Calculations on Sc9Mg3O2 in P-3m1 with r²SCAN yield a ρ of 3.05 g/cm3, an energy relative to competing phases of 36 meV atom⁻¹, a cohesive energy (E_coh) of 4.27 eV per atom and an electronic density of states at the Fermi level N(E_F) of 0.84 per eV per atom.

Experimentally, Ti3Sn (P63/mmc) has a density of 6 g/cm³. With r²SCAN, we obtain for D019 Ti3Sn (treated as non-magnetic) a ρ of 6.11 g/cm3, a cohesive energy (E_coh) of 4.64 eV per atom and an electronic density of states at the Fermi level N(E_F) of 1.074 per eV per atom.

Calculations on ordered Ga0.25Al0.75As in I-42m with r²SCAN yield a ρ of 4.09 g/cm3, an energy relative to competing phases of 3 meV atom⁻¹ and a cohesive energy (E_coh) of 3.72 eV per atom.

Calculations on Hf5Nb2N7 in P-1 with r²SCAN yield a ρ of 12.22 g/cm3, a cohesive energy (E_coh) of 7.28 eV per atom and an electronic density of states at the Fermi level N(E_F) of 0.307 per eV per atom.

Calculations on Mn3FeBi4 in P-3m1 with r²SCAN yield a ρ of 9.26 g/cm3, an energy relative to competing phases of 95 meV atom⁻¹, a cohesive energy (E_coh) of 2.87 eV per atom and an electronic density of states at the Fermi level N(E_F) of 0.45 per eV per atom.

Calculations on Hf2Ge3 in Pmmn with r2SCAN+rVV10 yield a ρ of 10.74 g/cm3, an energy relative to competing phases of 9 meV atom⁻¹, a cohesive energy (E_coh) of 5.70 eV per atom and an electronic density of states at the Fermi level N(E_F) of 0.30 per eV per atom.

Calculations on KCaBi in Pnma with r2SCAN+rVV10 yield a ρ of 4.29 g/cm3 and a cohesive energy (E_coh) of 2.77 eV per atom.

Calculations on BaSrAg2O4 in P4/mmm with r²SCAN yield a ρ of 6.64 g/cm3, an energy relative to competing phases of -2 meV atom⁻¹, a cohesive energy (E_coh) of 4.26 eV per atom and an electronic density of states at the Fermi level N(E_F) of 0.15 per eV per atom.

Calculations on La4O5Te in P-3m1 with r²SCAN yield a ρ of 6.56 g/cm3 and a cohesive energy (E_coh) of 6.64 eV per atom.

Calculations on ordered Cs0.5K0.5I in P4/mmm with r2SCAN+rVV10 yield a ρ of 4.17 g/cm3, an energy relative to competing phases of 30 meV atom⁻¹ and a cohesive energy (E_coh) of 2.87 eV per atom.

With r²SCAN, we obtain for CsAl(CN2)2 in P4122 a ρ of 2.71 g/cm3, an energy relative to competing phases of -40 meV atom⁻¹ and a cohesive energy (E_coh) of 5.47 eV per atom.

Calculations on ScCoAlSi in Cmc21 with r²SCAN yield a ρ of 4.51 g/cm3, an energy relative to competing phases of 56 meV atom⁻¹, a cohesive energy (E_coh) of 4.90 eV per atom and an electronic density of states at the Fermi level N(E_F) of 0.38 per eV per atom.

Calculations on Sc20Zr7N26 in R3m with r²SCAN yield a ρ of 5.06 g/cm3, an energy relative to competing phases of 9 meV atom⁻¹, a cohesive energy (E_coh) of 6.74 eV per atom and an electronic density of states at the Fermi level N(E_F) of 0.19 per eV per atom.

With optB86b-vdW, we obtain for LaBi2Te4I in P3m1 a ρ of 6.61 g/cm3 and an energy relative to competing phases of 101 meV atom⁻¹.

With r²SCAN, we obtain for Ho8Th in I4/mmm a ρ of 9.11 g/cm3 and an electronic density of states at the Fermi level N(E_F) of 1.41 per eV per atom.

With r²SCAN, we obtain for CaCu3Co4O12 in Im-3 a ρ of 6.21 g/cm3, an energy relative to competing phases of 12 meV atom⁻¹, a cohesive energy (E_coh) of 4.60 eV per atom and an electronic density of states at the Fermi level N(E_F) of 0.48 per eV per atom.

With r²SCAN, we obtain for Mn3FeAs4 in P-3m1 a ρ of 6.35 g/cm3, an energy relative to competing phases of 31 meV atom⁻¹, a cohesive energy (E_coh) of 3.56 eV per atom and an electronic density of states at the Fermi level N(E_F) of 0.66 per eV per atom.

With r2SCAN+rVV10, we obtain for Nd2MnTe7 in Cmcm a ρ of 6.51 g/cm3, an energy relative to competing phases of 6 meV atom⁻¹ and an electronic density of states at the Fermi level N(E_F) of 0.16 per eV per atom.

Calculations on Sc7Zn2B10 in Cmmm with r²SCAN yield a ρ of 4.10 g/cm3, an energy relative to competing phases of 27 meV atom⁻¹, a cohesive energy (E_coh) of 5.67 eV per atom and an electronic density of states at the Fermi level N(E_F) of 0.40 per eV per atom.

Calculations on Cd3Ga2As2Se2S in Cm with r²SCAN yield a ρ of 5.33 g/cm3, an energy relative to competing phases of 26 meV atom⁻¹ and a cohesive energy (E_coh) of 2.89 eV per atom.

Calculations on Ru2VO6 in P42/mnm with r²SCAN yield a ρ of 6.31 g/cm3, an energy relative to competing phases of 30 meV atom⁻¹, a cohesive energy (E_coh) of 5.46 eV per atom and an electronic density of states at the Fermi level N(E_F) of 0.34 per eV per atom.

Calculations on Rb2FeGeO4 in I-4 with r2SCAN+U yield a ρ of 4.58 g/cm3 and an energy relative to competing phases of -17 meV atom⁻¹.

With GGA-PBEsol, we obtain for W3Ge2 in I4/mmm a ρ of 15.21 g/cm3, an energy relative to competing phases of 47 meV atom⁻¹ and an electronic density of states at the Fermi level N(E_F) of 0.38 per eV per atom.

Calculations on Ta2NbB2 in P4/mbm with r²SCAN yield a ρ of 12.57 g/cm3, an energy relative to competing phases of 4 meV atom⁻¹, a cohesive energy (E_coh) of 7.67 eV per atom and an electronic density of states at the Fermi level N(E_F) of 0.24 per eV per atom.